formula & symmetry & case & theory & result \\
\hline
NiAl3O6 & P1 & - & r2SCAN & V/N 8.7 Å³/atom \\
Te2S & C2 & - & r2SCAN+rVV10 & calculated energy gap 0.81 eV \\
Cr4Si & R-3m, rhombohedral & - & r2SCAN & E_form -0.09 eV atom⁻¹ \\
Mn5Al2Si3 & P4/nmm, tetragonal & - & r2SCAN & magnetic moment 0.00 μB per atom \\
Mg4NiMn3O8 & C222 & - & r2SCAN+U & calculated energy gap 2.48 eV \\
ThTe2I2 & P-1, triclinic & - & r2SCAN+rVV10 & density 6.05 g/cm3; E_hull (compound itself excluded from the hull) -5 meV/atom; cohesive energy Ec 4.01 eV atom⁻¹ \\
Cs5Ge2TeS6 & P-1 & (11-1) surface & r2SCAN & ionisation energy 3.35 eV \\
Fe4C & Cmmm, orthorhombic & - & r2SCAN & V/N 10.6 Å³/atom \\
GaHfO3 & P21/c, monoclinic & no spin & r2SCAN & E_form -2.96 eV atom⁻¹ \\
SrZr2N2S2 & Immm, orthorhombic & - & r2SCAN & magnetic moment 0.00 μB per atom \\
Tc2SBr2Cl4 & C2/m, monoclinic & (301)-oriented surface & r2SCAN+rVV10 & E_vac − EF 6.28 eV \\
FeTa3O6F6 & R3m & - & r2SCAN+U+rVV10 & density 4.56 g/cm3 \\